Computed values

formula, symmetry, case, method, remark, work function [eV]
monoclinic Au3Cu2(001) surface, "C2/m, monoclinic", slab thickness = 8.9 Å, hybrid DFT (HSE06), "doubtful: the k-mesh, or the interpolation on it, may be too coarse", 4.79
Ti2MoAu, Fm-3m, "(110) surface, 4.5 Å film", TM, -, 4.44
cubic Mn2Rh6B(111) surface, "Fm-3m, cubic", slab thickness = 17.9 Å, r²SCAN+rVV10, -, 4.82
tetragonal YPt3As(100) surface, "I4mm, tetragonal", slab thickness = 4.0 Å, hybrid DFT (HSE06), -, 3.95
Ru2Pt2NiAl5, P4/mmm, "(110) surface, 4.3 Å film", DFT (r2SCAN), -, 4.90
tetragonal Mg3RhAg2(101) surface, "P4/mmm, tetragonal", slab thickness = 9.1 Å, WC, -, 3.44
Rh5Ni, P4/mmm, "(110) surface, 7.5 Å film", vdW-DF2, -, 5.15
Hf2Co2In, P4/mbm, "(100) surface, 3.5 Å film", DFT (r2SCAN), -, 3.44
orthorhombic YbPdZn(001) surface, "Pnma, orthorhombic", slab thickness = 3.9 Å, DFT (r2SCAN), "doubtful: the k-mesh, or the interpolation on it, may be too coarse", 3.04
tetragonal MgHfSb(001) surface, "P4/nmm, tetragonal", slab thickness = 14.7 Å, hybrid DFT (HSE06), -, 3.90
V4Ru4Ni5, I4/m, "(100) surface, 13.8 Å film", hybrid DFT (HSE06), -, 4.21
NiAgCu4Al2, R3m, "(11-20) surface, 4.1 Å film", DFT-PBEsol, -, 4.57
KAgF3, Pnma, "(001) surface, 12.0 Å film", DFT (LDA), "doubtful: the cells may differ in a second way, such as a distortion that only some of them made, so their differences needn't come from the stated change", 6.58
AgIn5, P4/mmm, "(110) surface, 6.9 Å film", DFT (r2SCAN), -, 4.14
RhPt2B, Pmmn, "(100) surface, 5.6 Å film", DFT (r2SCAN), "doubtful: the cells may differ in a second way, such as a distortion that only some of them made, so their differences needn't come from the stated change", 5.26
Mo4C3, R3m, "(11-20) surface, 7.5 Å film", N12, -, 3.98
Rh2In2Sn, -, "(10-10)-cut slab, ~8 Å thick, indexed on the ordered crystal's axes", HSEsol+SOC, -, 4.57
LaNiGe2, Pnma, "(001) surface, 15.7 Å film", DFT (r2SCAN), -, 3.79
tetragonal Y3ScAg2(101) surface, "P4/mmm, tetragonal", slab thickness = 13.6 Å, DFT (LDA), -, 2.92
tetragonal ordered Hf0.75Zr0.25C(110) surface, "P4/mmm, tetragonal", slab thickness = 11.6 Å, DFT-PBEsol, -, 4.19
monoclinic FeHgO(100) surface, "C2/m, monoclinic", slab thickness = 4.3 Å, PBEsol+SOC, -, 4.83
tetragonal TaCu5(110) surface, "P4/mmm, tetragonal", slab thickness = 3.8 Å, DFT-PBEsol, -, 4.52
orthorhombic Ta2Ru5As(100) surface, "Pbam, orthorhombic", slab thickness = 8.1 Å, hybrid DFT (HSE06), -, 4.26
rhombohedral Mn2AuN(11-20) surface, "R-3m, rhombohedral", slab thickness = 7.2 Å, DFT-PBEsol, -, 4.43
tetragonal LaRhP(110) surface, "I4_1md, tetragonal", slab thickness = 5.8 Å, hybrid DFT (HSE06), -, 3.31
tetragonal ZrTiSi(100) surface, "P4/nmm, tetragonal", slab thickness = 3.8 Å, WC, -, 3.05
trigonal CoNiCu2(11-20) surface, "P3m1, trigonal", slab thickness = 5.0 Å, hybrid DFT (HSE06), doubtful, 4.22
tetragonal BaY4In5(110) surface, "P4/mmm, tetragonal", slab thickness = 8.0 Å, hybrid DFT (HSE06), -, 3.54
Ti3Fe2Pd, -, "(110)-cut slab, ~8 Å thick, indexed on the ordered crystal's axes, outermost Fe replaced by Ru", MGGAC, -, 4.67
monoclinic MoRuNi(010) surface, "P2_1/m, monoclinic", slab thickness = 8.4 Å, hybrid DFT (HSE06), -, 4.78
Pt5NiGe4, Amm2, "(010) surface, 5.2 Å film", hybrid DFT (HSE06), -, 5.13
Hf6GaBi2, P-62m, "(10-10) surface, 13.1 Å film", DFT (r2SCAN), -, 3.81